Within DFT-HSE06, magnesium gallate (MgGa2O4) in #63 is found to have an E_f of -2.12 eV atom⁻¹.